DFT results

interstitial F at the coincidence interface of Al-terminated θ-CuAl2(001) with Ti(0001), 1 solute per 1.08 nm², 3:15 surface unit cell match, twist angle 15°, Ti strain 0.1% and -3.6% / RPBE (remark: not checked against measurements; an idealized interface, with no sites tried inside the Ti; the partner has distorted; may depend strongly on the coverage; the interface was relaxed in a higher electronic state) / segregation energy at the most stable site, relative to an interstitial site in bulk CuAl₂ (negative = favourable): -0.52 eV